## Ag2Hg4InGaSe8 (space group Pm)
PBEsol results
ΔE_mix vs. Ama2 AgHg2InSe4 and Ama2 AgHg2GaSe4: 2.558 meV atom⁻¹